Calculations on the gas-phase DEA reaction HNC + e⁻ → CN + H⁻ (parent molecule: hydrogen isocyanide) with r2SCAN-D4//ωB97X-D3(BJ) (remark: not checked against measurements) yield a 0 K thermochemical threshold energy of 4.01 eV.
Calculations on MoI4 + SiH4 → Mo(SiH3)I3 + HI (silylation, gas phase) with transition-state theory with Eckart tunneling on PW6B95-D3(BJ)//ωB97X-D3(BJ) (remark: not checked against measurements) yield a log₁₀ of the rate coefficient in cm³ molecule⁻¹ s⁻¹ at 100 °C in the high-pressure limit of -29.5, a log₁₀ of the rate coefficient in cm³ molecule⁻¹ s⁻¹ at 200 °C in the high-pressure limit of -25.7, a log₁₀ of the rate coefficient in cm³ molecule⁻¹ s⁻¹ at 300 °C in the high-pressure limit of -23.2 and a log₁₀ of the rate coefficient in cm³ molecule⁻¹ s⁻¹ at 400 °C in the high-pressure limit of -21.5.